First-principles data

When Pt2CsSe3 (space group R-3m, No. 166) (at 4 GPa) is calculated with HSE06@PBE, the theoretical min. direct gap is 1.594 eV. We ran DFT (PBEsol) on Al3As2Sb (space group P3m1, No. 156) and found that its theoretical min. direct gap is 0.646 eV. When WMoO6 (space group P4/n) (+2.4% biaxial strain in the (001) plane) is calculated with RPBE (remark: doubtful: the gap is so narrow that the bands may be crossed or inverted), the theoretical min. direct gap is 0.102 eV. We ran PBE+D3 on In2SeS (space group P-6m2, No. 187) and found that its theoretical min. direct gap is 0.360 eV.